DFT results

Crystal & Space group & System & Method & Result \\
\hline
LaPdFeGe2 & F222 & - & PBEsol & unit-cell edge length a 5.980 angstrom; b lattice parameter 5.998 angstrom; length of lattice vector c 10.17 angstrom; mass density 8.128 g/cm³; mean nearest-neighbour (NN) spacing 2.616 angstrom; shortest Ge–neighbor distance in the first coordination shell 2.455 angstrom \\
MgZn$_{4}$S$_{4}$Se & R3m & under biaxial strain of -1.2% in the (0001) plane & PBEsol & unit-cell edge length a 3.818 angstrom; length of lattice vector c 47.91 angstrom; mass density 4.060 g/cm³; mean nearest-neighbour (NN) spacing 2.333 angstrom; shortest S–neighbor distance in the first coordination shell 2.304 angstrom; distance from S to its farthest first-shell neighbor 2.450 angstrom \\
Mn$_{3}$Co$_{3}$AsSbP & P$\bar{6}$ & pressurized to 5 GPa & PBE & unit-cell edge length a 6.107 angstrom; length of lattice vector c 3.563 angstrom; mass density 8.214 g/cm³; mean nearest-neighbour (NN) spacing 2.321 angstrom; shortest Mn–neighbor distance in the first coordination shell 2.430 angstrom; distance from Mn to its farthest first-shell neighbor 3.058 angstrom \\
sodium gadolinium gallium arsenide Na$_{3}$Gd$_{3}$GaAs$_{4}$ & P6$_{3}$mc & - & PBE+U & unit-cell edge length a 9.506 angstrom; length of lattice vector c 7.000 angstrom \\